Calculated properties

Mn3RuIn4Sn4 [No. 75] by BEEF-vdW (remark: doubtful: it includes the strain energy of another functional's geometry) → formation energy 0.04 eV atom⁻¹
TiNb3Co4Cu2 [No. 38] by PET-OMat-S (machine-learned potential) → formation energy -0.08 eV atom⁻¹
Na2MgZrSe4 [No. 10] by TM → formation energy -1.35 eV atom⁻¹
MgCuInTe3 [No. 8] by DFT-PBEsol → formation energy -0.40 eV atom⁻¹
Y4Ag4SeS3Te4 [No. 6] by r2SCAN+D3(BJ) → formation energy -1.37 eV atom⁻¹
Cd3ZnSTe3 [R3m] by DFT-PBEsol → formation energy -0.42 eV atom⁻¹
La2NiAl4Ge2 [No. 139] by r2SCAN+rVV10 → formation energy -0.67 eV atom⁻¹
BaMgS2O8 [R-3] by DFT-PBEsol → formation energy -2.23 eV atom⁻¹
CaAs [No. 189] by SCAN (remark: doubtful: it includes the strain energy of another functional's geometry) → formation energy -1.24 eV atom⁻¹
Zr2CuGe4 [No. 63] by DFT-r2SCAN → formation energy -0.57 eV atom⁻¹
Mg3ScRu2Ir2Zn4 [No. 8] by DFT-PBEsol → formation energy -0.24 eV atom⁻¹
Zr5Se3S [No. 8] by SOGGA11 (remark: doubtful: it includes the strain energy of another functional's geometry) → formation energy -1.31 eV atom⁻¹